Task: estimate the r²SCAN+D4 result for Ge1 Te1 in Pnma.
Answer: mass per unit volume 5.79 g/cm3 and signed distance to the hull of all other phases (positive above) 47 meV per atom
In the lab, Ge1 Te1 (R3m) shows a density of 6.2 g/cm³.

Task: estimate the rev-vdW-DF2 result for Br6 P2 Pd1 in R-3.
Answer: mass per unit volume 4.16 g/cm3 and signed distance to the hull of all other phases (positive above) 117 meV per atom

Task: estimate the r²SCAN+rVV10 result for K1 P3 Rb1 in Fmmm.
Answer: V/N 30 Å³ per atom

Q: What does PBEsol, Reuss's bound at 300 K give for YbAgAs in P-62m?
A: The PBEsol-calculated K_Reuss at 300 K is 72 GPa.